Simulation summary

Crystal & System & Method & Remark & Cu-N distance (center to ligand) [Å] & Cu-C distance (center to ligand) [Å] & Smallest C-Cu-N angle [degrees] & Largest C-Cu-N angle [degrees] & N-Cu-N angle [degrees] \\
\hline
gaseous Cu(nacnac)(CNMe)⁻ & doublet, anion of: (N,N'-dimethyl-2,4-pentanediiminato)(methyl isocyanide)copper & ωB97X-D3(BJ) & the ion is at best metastable & 2.019 & 1.862 & 132 & 133 & 95 \\